DFT results

We ran r²SCAN+U on ZnSc2VO6 (#1) and found that its absolute value of eQV_zz/h at the vanadium nucleus is 7.88 MHz and its highest-frequency V NQR line is 1.68 MHz. We ran r2SCAN meta-GGA on Ba2Pt6CuSi (#166) and found that its intraband plasma frequency is 2.58 eV, its root-mean-square Fermi velocity is 3.87 ×10⁵ m/s, its product of electrical resistivity ρ and carrier mean free path λ is 32.3 ×10⁻¹⁶ Ω m², its minimum unscreened plasma frequency is 1.15 eV, its largest principal plasma frequency is 3.06 eV and its ρλ along the most favorable axis is 23.9 ×10⁻¹⁶ Ω m². We ran r²SCAN+rVV10 on C11H10Cl2N4OZn (#43) and found that its electron effective mass along the a axis is 6.4 m₀, its me*[010] is 17 m₀ and its c-axis electron effective mass is 28 m₀. When Ti6Pd5Al (Immm) is calculated with r2SCAN meta-GGA, the PDOS(EF) of titanium 3d orbitals per eV per atom of Ti is 1.07, the PDOS(EF) of palladium 4d orbitals per eV per atom of Pd is 0.25 and the PDOS(EF) of aluminum 3p orbitals per eV per atom of Al is 0.22. When TiAu4 (#71) is calculated with r2SCAN meta-GGA, the intraband plasma frequency is 4.33 eV, the root-mean-square Fermi velocity is 5.27 ×10⁵ m/s, the product of electrical resistivity ρ and carrier mean free path λ is 15.3 ×10⁻¹⁶ Ω m², the minimum unscreened plasma frequency is 3.59 eV, the largest principal plasma frequency is 4.82 eV and the ρλ along the most favorable axis is 11.8 ×10⁻¹⁶ Ω m². We ran r2SCAN meta-GGA on PtAgZn2 (P4/mmm) and found that its volume per atom is 15 Å^3/atom. When PtZn2Al (#59) is calculated with r2SCAN meta-GGA, the ħω_p (intraband, unscreened) is 6.53 eV, the lowest principal unscreened plasma frequency is 5.64 eV, the energy of the lowest-lying plasmon is 17.02 eV, the plasmonic quality factor −ε1/ε2 at 633 nm is 0.10, the fraction of incident sunlight absorbed by an opaque specimen is 35 % and the luminous transmittance of a 10 nm thick film is 25 %. We ran r2SCAN meta-GGA on CsO2 (#12) and found that its bulk modulus B0 is 20 GPa. When TmYO2(OH)2 (#6) is calculated with r2SCAN meta-GGA, the volume per atom is 11 Å^3/atom. When Rh4Pd2In2C (#123) is calculated with r2SCAN meta-GGA, the PDOS(EF) of rhodium 4d orbitals per eV per atom of Rh is 1.25, the PDOS(EF) of palladium 4d orbitals per eV per atom of Pd is 0.57, the PDOS(EF) of indium 5s orbitals per eV per atom of In is 0.11, the PDOS(EF) of indium 5p orbitals per eV per atom of In is 0.10 and the PDOS(EF) of carbon 2p orbitals per eV per atom of C is 0.11. When Ba4As2ICl (#10) is calculated with r²SCAN+rVV10, the effective mass of holes in the b direction is 1.2 m₀, the hole effective mass at 9° from [101] is 9.7 m₀ and the hole effective mass at 8° from [10−1] is 38 m₀. When Ca3Au4Zn2 (#12) is calculated with r2SCAN meta-GGA, the PDOS(EF) of calcium 3d orbitals per eV per atom of Ca is 0.42, the PDOS(EF) of gold 5d orbitals per eV per atom of Au is 0.047 and the PDOS(EF) of zinc 3d orbitals per eV per atom of Zn is 0.005. We ran r²SCAN+U+rVV10 on Cs2WBr4Cl2 (C2/m) and found that its CBM effective mass is 4.60 m₀. We ran r²SCAN+U on CaMnF4 (#15) and found that its electron effective mass along a direction 3° from [10−1] is 0.54 m₀, its me*[010] is 0.56 m₀ and its electron effective mass along a direction 20° from [101] is 0.58 m₀. We ran HSE06 hybrid DFT on Al3TiN4 (#221) and found that its theoretical band gap Eg is 0.0 eV. When Tl2PrPmSe4 (P2/m) is calculated with r²SCAN+rVV10 shifted to the HSE06 gap, the refractive index along the b axis at 589 nm is 2.99, the refractive index for 589 nm light polarised parallel to the a-axis is 2.99 and the refractive index at 589 nm normal to the ab plane is 3.04. When Rb3TlPu2Se6 (#12) is calculated with r²SCAN+rVV10, the saturation magnetisation μ_0M_s is 0.24 T. We ran r²SCAN+rVV10 on Cs3Y2PuSe6 (#12) and found that its magnetic moment at the Pu site is 4.83 μ_B. When Ni8Si2As (#12) is calculated with r2SCAN meta-GGA, the ΔEf is -0.3 eV per atom. When RbTl4Br2Cl3 (Immm) is calculated with r²SCAN+rVV10, the electron effective mass for density of states calculations is 1.2 m₀, the Nc at 300 K is 3.1e+19 cm⁻³, the energy difference between the first and second conduction bands is 0.19 eV, the hole effective mass mp* is 0.76 m₀, the hole DOS effective mass is 1.7 m₀ and the valence band effective density of states Nv at 300 K is 5.7e+19 cm⁻³. When Sc4C2Bi (#166) is calculated with r2SCAN meta-GGA, the resistivity × MFP, worst axis is 99.0 ×10⁻¹⁶ Ω m². When C2H8Ag2ClN5O3S2 (#2) is calculated with r²SCAN+rVV10, the C45 is -2.5 GPa, the C46 is -0.1 GPa and the C56 is -3.6 GPa. We ran r2SCAN meta-GGA on Ca2Co2SiC (#71) and found that its volume per atom is 17 Å^3/atom. We ran r²SCAN+SOC on Sr14Sn3P12 (#146) and found that its valence-band spin splitting is 3 meV and its CB spin splitting is 1 meV.